Computed values

We ran B2GP-PLYP-D3(BJ)//ωB97X-D3(BJ) on the gas-phase dissociation CH2(SiCl3)2 → SiCl3CH2 + SiCl3 (parent molecule: bis(trichlorosilyl)methane) (remark: not checked against measurements) and found that its bond dissociation energy at 0 K is 3.93 eV.